DFT results

We ran HSE06-D3(BJ) on r²SCAN+rVV10 geometries on monolayer H-MoTe2 on a polar monolayer of CuInP2S6 (√3×√3 on 1×1 cells, rotated by 30°, the polar layer strained to fit, as the polar layer's dipole switches from away from H-MoTe2 to toward it) (remark: not checked against measurements) and found that its change in the vacuum-to-vacuum electrostatic potential difference, Δ(φ_above − φ_below) is 1.104 V.